Calculated properties

crystal, space group, method, result
CaCuScTe3, Cmcm, r2SCAN+rVV10, electron DOS mass m_de 0.91 mₑ; conduction-band effective DOS at room temperature 2.2e+19 cm^-3; energy separation to the next conduction band 0.09 eV; effective hole mass 0.47 mₑ; effective hole mass for density of states calculations 0.85 mₑ; effective DOS N_v (T = 300 K) 2e+19 cm^-3
C₁₄H₃₂I₄P₂Se₂, "P1̄, no. 2", r2SCAN+rVV10, electron DOS mass m_de 14 mₑ; conduction-band effective DOS at room temperature 1.2e+21 cm^-3; energy separation to the next conduction band 0.00 eV; effective hole mass 2.7 mₑ; effective hole mass for density of states calculations 5.6 mₑ; effective DOS N_v (T = 300 K) 3.3e+20 cm^-3
FrY₅S₈, "C2/m, no. 12", r2SCAN+rVV10, electron DOS mass m_de 0.98 mₑ; conduction-band effective DOS at room temperature 2.4e+19 cm^-3; energy separation to the next conduction band 0.36 eV; effective hole mass 1.6 mₑ; effective hole mass for density of states calculations 2.9 mₑ; effective DOS N_v (T = 300 K) 1.3e+20 cm^-3
Rb2S5, P212121, r2SCAN+rVV10, electron DOS mass m_de 2.8 mₑ; conduction-band effective DOS at room temperature 1.1e+20 cm^-3; energy separation to the next conduction band 0.00 eV; effective hole mass 6.1 mₑ; effective hole mass for density of states calculations 7.0 mₑ; effective DOS N_v (T = 300 K) 4.7e+20 cm^-3
MnScInSe3, Cmcm, r2SCAN+rVV10, electron DOS mass m_de 2.9 mₑ; conduction-band effective DOS at room temperature 1.2e+20 cm^-3; energy difference from the first conduction band to the next with the same spin 0.00 eV; effective hole mass 0.72 mₑ; effective hole mass for density of states calculations 1.1 mₑ; effective DOS N_v (T = 300 K) 2.9e+19 cm^-3
adolfpateraite (KUO₂(SO₄)(OH)·H₂O), -, r²SCAN, electron DOS mass m_de 35 mₑ; conduction-band effective DOS at room temperature 5.2e+21 cm^-3; energy separation to the next conduction band 0.00 eV; effective hole mass 15 mₑ; effective hole mass for density of states calculations 10 mₑ; effective DOS N_v (T = 300 K) 8.2e+20 cm^-3
Ac₃MnGa₂O₉, "C2/m, no. 12", r2SCAN+U, electron DOS mass m_de 0.79 mₑ; conduction-band effective DOS at room temperature 1.8e+19 cm^-3; energy difference from the first conduction band to the next with the same spin 3.92 eV; ΔE from CBM to opposite-spin CBM 1.97 eV; effective hole mass 1.0 mₑ; effective hole mass for density of states calculations 0.78 mₑ
RbNaMgBr₄, "P2₁/m, no. 11", r2SCAN+rVV10, electron DOS mass m_de 0.35 mₑ; conduction-band effective DOS at room temperature 5.2e+18 cm^-3; energy separation to the next conduction band 1.57 eV; effective hole mass 1.6 mₑ; effective hole mass for density of states calculations 6.0 mₑ; effective DOS N_v (T = 300 K) 3.7e+20 cm^-3
RbVO(PO₄) (rubidium vanadyl phosphate), "P2₁2₁2₁, no. 19", r2SCAN+U, electron DOS mass m_de 7.0 mₑ; conduction-band effective DOS at room temperature 4.7e+20 cm^-3; energy difference from the first conduction band to the next with the same spin 0.00 eV; ΔE from CBM to opposite-spin CBM 0.67 eV; effective hole mass 48 mₑ; effective hole mass for density of states calculations 16 mₑ
C₁₈H₁₆N₂S₄, "P2₁/c, no. 14", r2SCAN+rVV10, electron DOS mass m_de 5.3 mₑ; conduction-band effective DOS at room temperature 3.1e+20 cm^-3; energy separation to the next conduction band 0.00 eV; effective hole mass 6.2 mₑ; effective hole mass for density of states calculations 9.0 mₑ; effective DOS N_v (T = 300 K) 6.8e+20 cm^-3
Eu₃(SeO₃)₂Cl₂, "C2, no. 5", r²SCAN, electron DOS mass m_de 1.4 mₑ; conduction-band effective DOS at room temperature 4.3e+19 cm^-3; energy difference from the first conduction band to the next with the same spin 0.54 eV; ΔE from CBM to opposite-spin CBM 0.18 eV; effective hole mass for density of states calculations 33 mₑ; effective DOS N_v (T = 300 K) 4.7e+21 cm^-3
AcFeSbO₆, "P3̄1c, no. 163", r2SCAN+U, electron DOS mass m_de 0.72 mₑ; conduction-band effective DOS at room temperature 1.5e+19 cm^-3; energy difference from the first conduction band to the next with the same spin 0.10 eV; ΔE from CBM to opposite-spin CBM 1.50 eV; effective hole mass 2.5 mₑ; effective hole mass for density of states calculations 1.9 mₑ
AlAsS₄, "P4̄2c, no. 112", r2SCAN+rVV10, electron DOS mass m_de 1.3 mₑ; conduction-band effective DOS at room temperature 3.6e+19 cm^-3; energy separation to the next conduction band 0.38 eV; effective hole mass 1.5 mₑ; effective hole mass for density of states calculations 1.3 mₑ; effective DOS N_v (T = 300 K) 3.8e+19 cm^-3
Rb₃KTl₄Cl₈, "R3̄m, no. 166", r2SCAN+rVV10, electron DOS mass m_de 0.50 mₑ; conduction-band effective DOS at room temperature 8.8e+18 cm^-3; energy separation to the next conduction band 0.43 eV; effective hole mass 4.4 mₑ; effective hole mass for density of states calculations 8.9 mₑ; effective DOS N_v (T = 300 K) 6.7e+20 cm^-3
Gd3InS6, Pnnm, r²SCAN, electron DOS mass m_de 0.82 mₑ; conduction-band effective DOS at room temperature 1.9e+19 cm^-3; energy difference from the first conduction band to the next with the same spin 0.00 eV; effective hole mass 1.7 mₑ; effective hole mass for density of states calculations 2.7 mₑ; effective DOS N_v (T = 300 K) 1.1e+20 cm^-3
P-phase NaNbO3, Pbcm, r²SCAN, electron DOS mass m_de 1.4 mₑ; conduction-band effective DOS at room temperature 4.3e+19 cm^-3; energy separation to the next conduction band 0.00 eV; effective hole mass 4.2 mₑ; effective hole mass for density of states calculations 11 mₑ; effective DOS N_v (T = 300 K) 9.7e+20 cm^-3